| formula | symmetry | case | measured | functional | remark | WF [eV] |
|---|---|---|---|---|---|---|
| Ni2In2Bi (11-20) | P3m1 | 4.4 Å film | - | DFT (PBEsol) | - | 4.17 |
| Sc2PtPd | - | (110) film, about 9 Å thick | - | DFT (PBEsol) | - | 3.67 |
| HfZr2Se2Te4 | Cm | sheet, 2 layers | - | rVV10 | - | 4.99 |
| ordered Ti2In0.5Ga0.5 (100) | C2/m | 13.5 Å film | - | r2SCAN meta-GGA | - | 3.85 |
| ordered YGa1.5Al1.5 (10-11) | R-3m | 10.4 Å film | - | optB86b-vdW | - | 3.68 |
| Hf5Rh4Zn (101) | P4/mmm | 12.9 Å film | - | r2SCAN meta-GGA | - | 4.15 |
| TiPd3 (100) | I4/mmm | 3.9 Å film | - | DFT-LDA | - | 4.88 |
| Ba2Pt4InSn (10-10) | P-3m1 | 4.0 Å film | - | HSE06 hybrid DFT | - | 2.51 |
| Pt6Ga8Si (0001) | R-3 | 10.5 Å film | - | HSE12s | - | 4.12 |
| SrCuNiP2 (100) | I-4m2 | 10.0 Å film | - | rMS-RPBEl | - | 3.19 |
| rock-salt ScSe | Fm-3m | (110) surface, 15.3 Å film | - | DFT-LDA | - | 3.41 |
| VB (001) | Pnma | 6.4 Å film | - | HSE06 hybrid DFT | - | 4.45 |
| Pd6Au5Al (001) | Immm | 12.4 Å film | - | DFT (PBEsol) | - | 5.31 |
| La2Pd6B | R-3m | (0001) surface, 10.3 Å film | - | r2SCAN meta-GGA | doubtful | 3.82 |
| Cu2CrSe4 | - | point defect Bi_Cu in a sheet, 1 in 8 | - | SCAN+rVV10 | - | 5.29 |
| Mg2Cu (010) | Fddd | 4.5 Å film | - | BEEF-vdW | - | 3.76 |
| MnPtGe (11-20) | P-6m2 | 8.5 Å film | - | r2SCAN meta-GGA | - | 4.63 |
| GaAlAsSb (100) | Pmm2 | 6.3 Å film | - | DFT (PBEsol) | doubtful | 4.76 |
| WGeAs (100) | C2/m | 12.0 Å film | - | optB88-vdW | - | 4.98 |
| TbB6 | Pm-3m | (111) surface, 9.4 Å film | TbB6 (Pm-3m): work function 3.26 eV (thermionic) | optPBE-vdW | - | 4.79 |
| Y2ScAu2 (101) | P4/mbm | 11.8 Å film | - | HSE12 | - | 3.20 |
| Cu2GeS2Se (010) | Imm2 | 11.2 Å film | - | DFT-LDA | - | 4.72 |
| Pb8Te | - | (001) film, about 10 Å thick, with Sr for the outermost Pb | - | DFT (PBEsol) | - | 3.31 |
| VRu2Zn (110) | Fm-3m | 6.3 Å film | - | DFT (PBEsol) | - | 4.81 |
| Co3Ni (001) | Pmmn | 12.8 Å film | - | optB88-vdW | - | 4.61 |
| L12 PtNi3 | Pm-3m | (111) surface, 6.2 Å film | - | HSEsol | - | 4.58 |
| Nb2Ru (10-10) | P-3m1 | 7.8 Å film | - | r2SCAN meta-GGA | - | 3.95 |
| CaLa (110) | P4/nmm | 10.5 Å film | - | r2SCAN meta-GGA | - | 2.75 |
| MgSc4PtCu2 | R-3m | (10-10) surface, 4.0 Å film | - | HISS | - | 3.11 |
| Fe2Co3 | - | (0001) film, about 8 Å thick ({111} on the underlying cubic axes), with Mn for the outermost Co | - | DFT (PBEsol) | - | 3.77 |
| Ba2Zn | - | (110) film, about 12 Å thick, with Ca for the outermost Ba | - | DFT (PBEsol) | - | 2.99 |
| Ti3Sn2N5 (100) | C2/m | 5.0 Å film | - | DFT (PBEsol) | - | 3.81 |